DFT results

Si(001)-(2×1) with all other surface sites capped by H, reaction GeH4(g) → GeH3* + H* (dissociative adsorption) at neighbouring atoms of two dimers in one row (bare Si and bare Si), 2.36 nm² slab cell by transition-state theory on r2SCAN+rVV10 (remark: this method missed its lab check on barriers; the saddle may be that of another motion) -> lg(r/s⁻¹) per free surface site, gas → TS, 1 Torr, 400 °C 3.5, lg(r/s⁻¹) per free surface site, gas → TS, 1 Torr, 600 °C 3.5, lg(r/s⁻¹) per free surface site, gas → TS, 1 Torr, 800 °C 3.5, lg(r/s⁻¹) per free surface site, gas → TS, 1 Torr, 1000 °C 3.5
α-quartz SiO₂(0001) surface with 9.7 F atoms/nm², etch step (*O)2SiF2 + CH3F(g) → (*O)SiF3 + *OCH3 (CH3F breaking the Si-O back bond), periodic slab with a lateral area of 1.44 nm² by transition-state theory on RPBE//r2SCAN+rVV10 (remark: r2SCAN+rVV10 missed its lab check on barriers) -> common logarithm of the rate in s⁻¹ per empty site for crossing the barrier from the gas at 1 Torr and 25 °C -55.5, common logarithm of the rate in s⁻¹ per empty site for crossing the barrier from the gas at 1 Torr and 250 °C -31.1, common logarithm of the rate in s⁻¹ per empty site for crossing the barrier from the gas at 1 Torr and 600 °C -17.9